## RbTaWO6 in Imma
r²SCAN results
calculated density: 6.53 g/cm^3
formation energy ΔEcp relative to the most competing phases: 10 meV atom⁻¹
cohesion energy: 6.44 eV per atom

## NaBa2IrO6 in Fm-3m
r²SCAN results
calculated density: 6.86 g/cm^3
cohesion energy: 4.91 eV per atom
DOS at the Fermi level: 0.585 per eV per atom

## VH2 in I4/mmm
r²SCAN results
calculated density: 4.44 g/cm^3
cohesion energy: 3.40 eV per atom
DOS at the Fermi level: 0.41 per eV per atom
expt.: VH2 (Fm-3m): density 4.51 g/cm³, cohesive energy 3.42 eV per atom

## CsLa2I5 in I4/mcm
r2SCAN+rVV10 results
calculated density: 5.51 g/cm^3
cohesion energy: 3.73 eV per atom